Y2RhSi2, (100)-oriented film, roughly 13 angstroms thick, using the ordered phase's crystallographic axes, outermost yttrium atoms replaced by lutetium by N12 => work function 3.31 eV